Simulation summary

r2SCAN+rVV10 gives one HF molecule in carbon-doped oxide (SiCOH) with two CH3 for every three Si (amorphous Si27C18O45H54 model) (at one cell's bottleneck, centred 2.43 Å from the nearest atom of the undisturbed glass, closest contact H to H 2.20 Å) (remark: not checked against measurements; the glass is a bond-switching model; a lower path may be missing) an activation energy for permeation, from the gas phase to the top of the easiest path through the glass of -0.21 eV, a percolation barrier for diffusion through the glass, measured from the deepest site of 0.37 eV and a ZPE correction to the activation energy of permeation of 0.02 eV.